{"compound": "Mg2PdGa3", "space_group": "Pmm2", "method": "r²SCAN", "lattice constant a [Å]": 3.150, "lattice constant b [Å]": 4.375, "lattice constant c [Å]": 7.555, "density [g/cm³]": 5.810, "mean distance to the nearest neighbour [Å]": 2.624}
{"compound": "B4N2PAs", "space_group": "P3m1, trigonal", "method": "HSE03", "remark": "doubtful", "calculated smallest direct gap [eV]": 0.418}
{"compound": "V5RhGa2", "space_group": "P-4m2, tetragonal", "method": "r²SCAN", "energy of formation [eV per atom]": -0.4}
{"compound": "FeIr4Ge3", "space_group": "P4/mmm, tetragonal", "method": "DFT-LDA", "calculated band gap [eV]": 0.0}
{"compound": "SrIn5", "space_group": "F-43m", "method": "PET-OMAD-S (machine-learned potential)", "lowest optical phonon at the zone centre (negative if imaginary) [cm⁻¹]": 14.19}
{"compound": "Mg3Sb2", "space_group": "P-3m1", "experiment": "band gap = 0.82 eV (hexagonal)", "method": "GGA-PBEsol", "remark": "doubtful: the gap is so narrow that the bands may be crossed or inverted", "calculated band gap [eV]": 0.1}
{"compound": "Y2ScInN4", "space_group": "Cmmm", "system": "-2.4% biaxial strain in the (001) plane", "method": "r²SCAN", "volume [Å³ per atom]": 13}
{"compound": "In6As5N", "space_group": "P31m", "method": "GFN1-xTB (tight binding)", "volume [Å³ per atom]": 26}